According to r2SCANh, Mg8Cd15SnS24 (space group P1) has a calculated energy band gap of 1.76 eV.

At the r2SCAN+rVV10 level, a (101) slab of triclinic Sr₄SnN₄ (strontium tin nitride) (space group P-1) shows a specific surface energy of 0.96 J m⁻².

According to hybrid DFT (HSE06), monoclinic SrHfGeO₅ (space group C2/c) has a calculated energy band gap of 5.47 eV.

According to r2SCAN+rVV10, monoclinic CaIn₂I₈ (calcium indium iodide) (space group C2/m) has a hydrogenic donor binding energy of 218.75 meV, a donor Bohr radius of 6.2 Å and a total (electronic + ionic) dielectric constant ε_0 for screening of a point charge of 5.4.

At the hybrid DFT (HSE06) level, ZnNi9O10 (space group P-1) shows a maximum local magnetic moment of 1.69 μ_B, a saturation magnetization of 0.13 T and an E(lowest non-FM order) − E(FM) of -94 meV per magnetic atom.

At the hybrid DFT (HSE06) level, triclinic Bi₇V₈WO₃₂ (bismuth vanadium tungsten oxide) (space group P1) shows a calculated energy band gap of 1.72 eV.

At the the study of doping limits (r2SCAN+rVV10, against HSE06's band edges) level, orthorhombic BaYCuTe₃ (barium yttrium copper telluride) (space group Cmcm) shows an n-type Fermi-level limit below E_C of 0.32 eV and a lowest Fermi level attainable by p-type doping, referenced to the VBM of -0.34 eV.

At the HSE06 with spin-orbit coupling where it matters, at 300 K level, trigonal CaCd₂P₂ (calcium cadmium phosphide) (space group P-3m1) shows a density of states effective mass of holes calculated with the HSE06 hybrid functional of 0.68 m_e.